Computed values

Task: estimate the ωB97M-V/C-PCM//B3LYP-D4 result for Si–O bond cleavage in SiF3-OSi(OH)3 (a cluster model of SiO2) by OH⁻ in aqueous solution (3 extra explicit H2O, [etchant] = 1 M, associative pathway) (remark: this method missed its lab check; the vibrations don't confirm a saddle).
Answer: free energy of TS1 (Si–O formation with H transfer) relative to the isolated reactants at 25 °C -22.8 kJ mol⁻¹

Task: estimate the BEEF-vdW on rescaled rev-vdW-DF2 geometries result for substitutional Sb on one Si site 0.4 Å below the Si-terminated NbSi2(10-12) surface (remark: the same calculation in rev-vdW-DF2 missed its lab check on pure metals).
Answer: substitution energy of Sb for Si (Sb referenced to gas-phase SbH3 minus 3/2 H2, Si to solid Si) -2.04 eV and E_seg (vs. equivalent site 4.1 Å deep, negative when this site is preferred) -2.16 eV

Task: estimate the rev-vdW-DF2 with HSE06 band edges result for H_Sb in B3 AlSb (Δμi = 0 for all elements, relative to the elemental phases) (remark: not checked against measurements).
Answer: ΔHf (EF = E_VBM + Eg/2) 2.71 eV and q minimizing the formation energy E_f(q) at EF = Eg/2 above the VBM -1 e

Q: What does r²SCAN ΔSCF on r²SCAN+rVV10 geometries give for a surface O atom (bonded to 3 Ga; 2.6 Å below the adsorbate-free surface's top heavy atom) beside intact adsorbed AlMe2Cl on amorphous InGaZnO4 with 6.9 OH per nm² (coverage 0.86 per nm²) (remark: its lab check passed, but had no case like this; one small patch, and a learned potential made the glass; the surface is metastable, as it has a lower form; a bond of the surface opens)?
A: The O 1s core ionization energy (relative to the vacuum level of the surface with no adsorbate, calibrated using one experimental peak) is 535.01 eV, the O 1s binding energy shift relative to the substrate peak is 0.47 eV, the ΔBE_initial(O 1s) vs. substrate peak is 0.01 eV and the O 1s final-state shift vs. the substrate line is 0.46 eV.

Q: What does DFT (r2SCAN) give for a Zn atom (bonded to 4 O; 2.75 Å from the defect) at interstitial H (charge +1; as a hydroxyl; nearest metals Ga at 2.4 Å, Ga at 2.5 Å, Ga at 2.5 Å, Zn at 2.6 Å and Zn at 2.7 Å) in amorphous Ga-Zn oxide (Ga:Zn = 1:1) (remark: such values missed their lab check; a learned potential made the glass)?
A: The ⁶⁷Zn NMR quadrupolar coupling parameter C_Q is -10.9 MHz and the ηQ is 0.71.

Task: estimate the DFT (r2SCAN) result for B on Al's site next to interstitial H in wurtzite AlN in P63mc (in its lowest form at each charge) (remark: not checked against measurements).
Answer: ε(+/−) − Ev 3.33 eV, pressure coefficient of the (+1/-1) charge transition level with respect to the valence band edge 4 meV/GPa and pressure coefficient of EC − ε(+1/-1) 38 meV/GPa

Q: What does PW6B95-D3(BJ) on a saddle from the learned potential OrbMol-v2 give for the gas-phase ligand exchange Cu(P(CH3)3)Cp + AlH3 → CuH(P(CH3)3) + AlH2Cp (remark: not checked against measurements; DFT didn't confirm this saddle)?
A: The saddle-point electronic energy relative to the reactant asymptote on the singlet PES (step 1 of 2) is -76.5 kJ mol⁻¹.

Task: estimate the r²SCAN+rVV10 result for ZnCl2 adsorbed on bare bixbyite In2O3(111) (coverage 0.56 per nm², intact) (remark: not checked against measurements).
Answer: adsorption energy (negative if bound) -2.35 eV